DFT results

thermal atomic layer deposition of rhodium on Rh(111) using Rh(EtCp)(cod) followed by O2 and then H2, doses: 10 Pa for 2 s then 100 Pa for 10 s then 100 Pa for 10 s, with 5 s purges, cod: 1,5-cyclooctadiene
functional: a mean-field microkinetic model on rev-vdW-DF2 (worse than guessing on published processes)
remark: this model missed its lab check; the model has no sink for the precursor's carbon, so any that stays limits growth; the precursor may go on decomposing, so the real window may end far lower; the film may be impure
ALD window lower temperature limit, 50–400 °C scan: 150 °C

three-reactant thermal ALD of ruthenium on the Ru(0001) facet, with a Ru(CH2CHCHCH2)(CO)3 dose, then an O2 dose, then a NH3 dose, doses: 10 Pa for 2 s then 100 Pa for 10 s then 100 Pa for 10 s, with 5 s purges
functional: a mean-field microkinetic model on RPBE//rev-vdW-DF2 (worse than guessing on published processes)
remark: this model missed its lab check; the precursor already loosens a ligand as it lands; the model has no sink for the precursor's carbon, so any that stays limits growth
ALD window lower temperature limit, 50–400 °C scan: 200 °C